First-principles data

crystal	space group	case	theory	remark	result
CaCuBi (10-10) surface	P-62m, #189	6.2 Å film	GGA-PBEsol	doubtful	density of states within about 0.2 eV of the Fermi level 0.081 states/eV per atom
Ta4Mo3Ir	Pmmm, #47	neutral V_Ta center (next to 8 Mo), 32-atom cell	r2SCAN+SOC	-	density of states within about 0.4 eV of the Fermi level 0.624 states/eV per atom
LiBa2AlS4	P21/m	(100) surface, 13.7 Å film	HSE03	-	calculated smallest direct gap 2.798 eV
Cs2MnF2Cl4	I4/mmm, #139	-	r²SCAN	-	formation energy -2.18 eV/atom
MgSc5Ir4	P4/mmm, #123	-	GGA-PBEsol	-	density of states within about 0.2 eV of the Fermi level 0.356 states/eV per atom; shear modulus (Hill average) 59.39 GPa; Young's modulus (Hill average) 149.4 GPa; elastic constant C11 226.0 GPa; elastic constant C12 55.10 GPa; elastic constant C13 68.81 GPa
InGa3P2As2	Pmm2	-	r²SCAN	-	lattice constant a 4.006 Å; lattice constant b 8.007 Å; lattice constant c 11.36 Å
RuAgF6	P-31c, #163	-	r2SCAN0	-	calculated gap between filled and empty levels 2.722 eV; largest spin moment on one atom 2.333 μB
2H-SnS2	P-3m1, #164	nanosheet, 1 layer	r2SCAN+rVV10	-	electron effective mass 0.37 m_e
Sc3FeSi3	C2/m	Ni substituting for Fe, 1 in 6	r²SCAN	-	lattice constant a 9.863 Å; lattice constant b 3.964 Å; lattice constant c 12.76 Å; mean distance from the doped site to its 4 nearest neighbours 2.316 Å; change in volume per atom 0.013 %
Sc6ZrSe8	I4/mmm	Te substituting for Se (6-fold site), 1 in 16	AM05	-	density of states within about 0.4 eV of the Fermi level 0.565 states/eV per atom
MAX-phase Zr2InN	-	Pb_In center, 1 in 8	r²SCAN	-	lattice constant a 3.292 Å
Y4RuIr2 (0001) surface	R-3m, #166	15.5 Å film	HSE	-	work function 2.82 eV
Zr4GeSi	P4/mcc	(101) surface, 8.3 Å film	GGA-PBEsol	-	density of states within about 0.2 eV of the Fermi level 0.873 states/eV per atom
CaCu2As2 (100) surface	P4/nmm, #129	8.2 Å film	r²SCAN	-	surface energy 0.82 J/m2
La2AgAuGa4	Amm2, #38	-	HSEsol+SOC	-	calculated band gap 0.00 eV
CaMoO4	C2/c, #15	Sc_Mo center, 1 in 4	HSE	-	substitution energy 4.28 eV
Ti7MoC4	R3m, #160	neutral Ti_i center, 24-atom cell, from the pure elements	DFT-LDA	doubtful: it includes the strain energy of another functional's geometry	formation energy 3.38 eV
PtSO4	Cmcm, #63	-	HSE	-	lattice constant a 6.405 Å; lattice constant b 6.913 Å; lattice constant c 6.253 Å; density 6.985 g/cm³; mean distance to the nearest neighbour 1.752 Å; mean distance from S to its 2 nearest neighbours 1.498 Å
Ni6Cu5Al	Immm, #71	-	SevenNet-0 (machine-learned potential)	-	shear modulus (Hill average) 54.76 GPa; Young's modulus (Hill average) 149.1 GPa; Poisson's ratio (Hill average) 0.361; longitudinal speed of sound in a polycrystal 5.448 km/s; transverse speed of sound in a polycrystal 2.539 km/s; elastic Debye temperature 378.7 K
Ba2CoB2O6 (100) surface	C2/m, #12	8.3 Å film	r2SCAN+rVV10	not the ground state	calculated band gap 1.77 eV
BaMg2Sn2	P4/nmm	-	DFT-LDA	-	density of states within about 0.4 eV of the Fermi level 0.289 states/eV per atom
Fe3C	P6_322, #182	-	HISS	-	density of states within about 0.4 eV of the Fermi level 0.251 states/eV per atom; spin polarisation near the Fermi level -48.79 %; largest spin moment on one atom 2.798 μB
AgSn2Bi	Cmcm	(001) surface, 17.1 Å film	PET-OMat-S (machine-learned potential)	-	surface energy 0.41 J/m2
GeSiO4 (001) surface	P-42_1m, #113	16.8 Å film	GGA-PBEsol	-	electron affinity 5.33 eV